First-principles data

Compound; Case; Functional; Remark; Energy of the transition state relative to the neutral passivated site alone and a free H atom [eV]; Energy of the final state relative to the neutral passivated site alone and a free H atom [eV]
an N dangling bond (backed by three Si) near the interface of Si3N4 on Si(111); 5.2 Å into the amorphous Si3N4 from interface 1, total charge 0, reaction: N• + H2 → N-H + H; LC-ωPBE; "one path at one site in one model; not checked against measurements"; 0.78; 0.22